Calculated properties

When Sr3Pt2Sb3 [Cmcm] is calculated with r2SCAN+rVV10, the real part of the relative permittivity at 633 nm is 5.6 and the Im(ε) at 633 nm is 14.

When SnPd7 [Fm-3m] is calculated with DFT-r2SCAN, the average volume per atom is 15.4 Å3/atom.

When CaNiO3 [P63/mmc] is calculated with r2SCAN+U, the electric field gradient Vzz at Ca is 3.74 ×10²¹ V/m², the Ca quadrupolar asymmetry parameter ηQ is 0.00, the magnitude of CQ(Ca) is 3.69 MHz, the highest nuclear quadrupole resonance frequency of calcium is 0.790 MHz, the electric field gradient Vzz at Ni is 1.59 ×10²¹ V/m² and the Ni quadrupolar asymmetry parameter ηQ is 0.00.

We ran DFT-r2SCAN on Ag2NiLa2 [C2/m] and found that its Im ε_inter at ħω = 0.5 eV is 78, its Im ε_inter at ħω = 0.75 eV is 50, its Im ε_inter at ħω = 1 eV is 37, its Im ε_inter at ħω = 1.25 eV is 26, its Im ε_inter at ħω = 1.5 eV is 21 and its Im ε_inter at ħω = 2 eV is 16.

We ran DFT-r2SCAN on SnVLa [P4/nmm] and found that its La 5d PDOS at EF (states/eV/La atom) is 0.40, its La 4f PDOS at EF (states/eV/La atom) is 0.029, its V 3d PDOS at EF (states/eV/V atom) is 0.15, its Sn 5s PDOS at EF (states/eV/Sn atom) is 0.002 and its Sn 5p PDOS at EF (states/eV/Sn atom) is 0.12.

When MgSrB2O5 [P21/c] is calculated with DFT-HSE06, the calculated smallest valence-to-conduction band separation at the same k-point is 6.64 eV and the bandgap calculated with spin–orbit coupling (SOC) is 6.62 eV.

When Tl2NiVF6 [Fm-3m] is calculated with r2SCAN+U shifted to the HSE06 gap, the absorption coefficient at 589 nm from direct transitions is 0.00 per μm and the maximum theoretical PV efficiency for a 0.5-micrometer-thick absorber (direct absorption only) is 0.9 %.

When CsCuICl6 [P1] is calculated with r2SCAN+rVV10 shifted to the HSE06 gap, the 589 nm refractive index along an indicatrix axis inclined at 49° to a is 1.68, the 589 nm refractive index along an indicatrix axis inclined at 52° to a is 2.17 and the refractive index at 589 nm at 41° to the c axis is 2.26.

We ran DFT-r2SCAN on Al13Co4 [C2/m] and found that its σ_abs/V for a small spherical nanoparticle in water at λ = 400–700 nm is 9.2 μm²/μm³ and its σ_abs/V for a small spherical nanoparticle in water at λ = 700–1350 nm is 4.0 μm²/μm³.

We ran DFT-r2SCAN on MnCaGe [P4/nmm] and found that its magnetization M is 0.00 μ_B/atom.

When GaZnPt2Sc4 [R-3m] is calculated with DFT-r2SCAN, the Sc 3d PDOS at EF (states/eV/Sc atom) is 0.46, the Pt 5d PDOS at EF (states/eV/Pt atom) is 0.24, the Zn 3d PDOS at EF (states/eV/Zn atom) is 0.007, the Ga 4s PDOS at EF (states/eV/Ga atom) is 0.032 and the Ga 4p PDOS at EF (states/eV/Ga atom) is 0.35.

We ran r2SCAN+U on MnBaO4 [P212121] and found that its electric field gradient Vzz at Ba is 8.98 ×10²¹ V/m², its Ba quadrupolar asymmetry parameter ηQ is 0.55, its magnitude of CQ(Ba) is 51.3 MHz, its highest nuclear quadrupole resonance frequency of barium is 26.9 MHz, its electric field gradient Vzz at Mn is 8.78 ×10²¹ V/m² and its Mn quadrupolar asymmetry parameter ηQ is 0.30.

When Ga3Ir4TaCa2 [P-4m2] is calculated with DFT-r2SCAN, the L* value is 76, the CIELAB a* (+ red, − green) is 5, the colour coordinate b* is 6 and the chroma in the CIE L*a*b* colour space is 8.

We ran r2SCAN+rVV10 on Bi2MgSrBa [Cmc21] and found that its Ba 5p electron count per atom (filled states) is 6.0, its centre of gravity of the occupied Ba 5p states with respect to the top of the valence band is -13.94 eV, its Bi 6s electron count per atom (filled states) is 1.8, its centre of gravity of the occupied Bi 6s states with respect to the top of the valence band is -10.17 eV, its Bi 6p electron count per atom (filled states) is 4.9 and its centre of gravity of the occupied Bi 6p states with respect to the top of the valence band is -1.58 eV.

When WPbLiF8 [I-4] is calculated with r2SCAN+U, the Nv at room temperature is 9.9e+19 cm^-3, the spacing between the uppermost valence band and the next one of like spin is 1.80 eV and the magnitude of the VBM offset between spin channels is 1.71 eV.

We ran DFT-r2SCAN on Al8La [I4/mmm] and found that its unscreened Drude plasma energy is 6.45 eV, its smallest eigenvalue of the unscreened plasma frequency tensor is 6.21 eV, its lowest plasmon energy is 14.37 eV, its localized surface plasmon resonance quality factor −ε1/ε2 at 633 nm is 0.92, its solar absorptance of an opaque sample is 20 % and its fraction of daylight transmitted by a 10-nm-thick film is 11 %.

We ran DFT-r2SCAN on ZnRu5Zr6 [Immm] and found that its reflectivity (450 nm) is 48 %, its reflectivity (550 nm) is 50 %, its reflectivity (633 nm) is 53 % and its reflectivity (650 nm) is 53 %.

We ran DFT-r2SCAN on Zn2MgSr4 [R-3m] and found that its average Bader charge of Sr is 1.12 e, its average Bader charge of Mg is -0.76 e and its average Bader charge of Zn is -1.86 e.

We ran r2SCAN+U on BaV2O10P2 [P21/c] and found that its magnetization M is 0.00 μ_B/atom.

When Y8CN3S3 [R-3m] is calculated with DFT-r2SCAN, the S 3p electron count per atom (filled states) is 4.7 and the centroid of the occupied S 3p PDOS (EF = 0) is -4.94 eV.

We ran DFT-r2SCAN on TaRh3Zn2 [Cmmm] and found that its resistivity–mean free path product along the worst axis is 36.1 ×10⁻¹⁶ Ω m².

We ran DFT-r2SCAN on PaMnSeS2 [P21/m] and found that its b-axis electron effective mass is 6.2 m_e and its effective electron mass in the c direction is 21 m_e.

When CsKCdH4 [Cmcm] is calculated with DFT-r2SCAN, the hole effective mass along c is 0.52 m_e, the hole effective mass along the a axis is 1.4 m_e and the effective mass of holes in the b direction is 5.3 m_e.

When Y2PdGeSi [C2/m] is calculated with DFT-r2SCAN, the elastic stiffness constant C11 is 171 GPa, the elastic stiffness constant C12 is 78.6 GPa, the elastic stiffness constant C13 is 62.9 GPa, the elastic stiffness constant C22 is 185 GPa, the elastic stiffness constant C23 is 55.7 GPa and the elastic stiffness constant C33 is 178 GPa.